r2SCAN+rVV10 with HSE06 band edges predicts that NiO(100) on top of Si(100) has a valence offset (film less substrate) of -1.98 eV and a conduction offset (film less substrate) of 1.53 eV.

r2SCAN+rVV10 with HSE06 band edges gives RbCl(110) on top of CuInS₂(110) a valence offset (film less substrate) of -3.13 eV and a conduction offset (film less substrate) of 1.98 eV.

r2SCAN+rVV10 with HSE06 band edges gives YNiSb(110) on top of GaAs(110) a valence offset (film less substrate) of 0.274 eV and a conduction offset (film less substrate) of -0.631 eV.

r2SCAN+rVV10 with HSE06 band edges gives ScAlN₂(110) [wurtzite (10-10)] on top of SnO₂(110), fit 2 a valence offset (film less substrate) of 2.04 eV and a conduction offset (film less substrate) of 3.40 eV.

r2SCAN+rVV10 with HSE06 band edges predicts that TiO₂(101) [I4₁/amd] on top of OsP₂(010), fit 2 has a valence offset (film less substrate) of -2.01 eV and a conduction offset (film less substrate) of 0.208 eV.

r2SCAN+rVV10 with HSE06 band edges predicts that SrWO₄(001) on top of RuS₂(100) has a valence offset (film less substrate) of -2.90 eV and a conduction offset (film less substrate) of 1.30 eV.

r2SCAN+rVV10 with HSE06 band edges predicts that MgS(100) on top of SnO₂(100), fit 2 has a valence offset (film less substrate) of 1.72 eV and a conduction offset (film less substrate) of 2.70 eV.

r2SCAN+rVV10 with HSE06 band edges gives SrSi₆N₈(010) on top of Rb₂S(111) a valence offset (film less substrate) of -2.31 eV and a conduction offset (film less substrate) of -0.827 eV.

r2SCAN+rVV10 with HSE06 band edges predicts that R3m InSe(0001) on Fm-3m PbS(111) has a valence offset (film less substrate) of -1.17 eV and a conduction offset (film less substrate) of -0.487 eV.

r2SCAN+rVV10 with HSE06 band edges predicts that R3m GeTe(11-20) on I-42d CdSnP2(101) has a valence offset (film less substrate) of 1.20 eV and a conduction offset (film less substrate) of 0.710 eV.

r2SCAN+rVV10 with HSE06 band edges predicts that HfSiO₄(100) on top of Sr₂PdO₃(101) has a valence offset (film less substrate) of -3.01 eV and a conduction offset (film less substrate) of 2.25 eV.

r2SCAN+rVV10 with HSE06 band edges predicts that P63/m Si3N4(10-10) on I-42d CuGaSe2(110) has a valence offset (film less substrate) of -1.09 eV and a conduction offset (film less substrate) of 3.34 eV.

r2SCAN+rVV10 with HSE06 band edges gives Ba₃As₂O₈(0001) on top of BaSnO₃(100) a valence offset (film less substrate) of -0.926 eV and a conduction offset (film less substrate) of 2.76 eV.

r2SCAN+rVV10 with HSE06 band edges predicts that SrIn₂O₄(100) on top of Er₂O₂Se(0001) (remark: 4f levels left out) has a valence offset (film less substrate) of -2.61 eV and a conduction offset (film less substrate) of -2.10 eV.

r2SCAN+rVV10 with HSE06 band edges predicts that Li₂Se(111) on top of Ge(111) has a valence offset (film less substrate) of -0.702 eV and a conduction offset (film less substrate) of 2.30 eV.

r2SCAN+rVV10 with HSE06 band edges gives cubic ZnS(110) on top of K₂Se₃(100), fit 2 a valence offset (film less substrate) of -0.495 eV and a conduction offset (film less substrate) of 1.43 eV.